Computed values

We ran r2SCAN on tetragonal KAu4In2 in I4/mcm, tetragonal and found that its CIELAB lightness L* is 80, its CIE 1976 a* coordinate is -2, its b* is 3 and its metric chroma C*ab is 3. When cubic Ta6PdAu in Pm-3, cubic is calculated with r2SCAN, the CIELAB lightness L* is 84, the CIE 1976 a* coordinate is -3, the b* is 1 and the metric chroma C*ab is 4. When tetragonal CaPtAl5 in P4/mmm, tetragonal is calculated with r2SCAN, the CIELAB lightness L* is 83, the CIE 1976 a* coordinate is -2, the b* is 8 and the metric chroma C*ab is 8. When NiRh5Ga4 in P4/mmm is calculated with r2SCAN, the CIELAB lightness L* is 79, the CIE 1976 a* coordinate is -1, the b* is 2 and the metric chroma C*ab is 2.